{"formula": "Mg3ZnSe4", "sg": "I-42m", "xc": "SCAN+rVV10", "electron band mass [m₀]": 0.19}
{"formula": "NaAg3ZrSe4", "sg": "P-43m", "xc": "r2SCAN+rVV10", "electron band mass [m₀]": 0.29}
{"formula": "NaYSSe", "sg": "R3m", "xc": "r2SCAN", "electron band mass [m₀]": 0.54}
{"formula": "SrMg3C8", "sg": "Cm", "xc": "r2SCAN+D4", "electron band mass [m₀]": 0.52}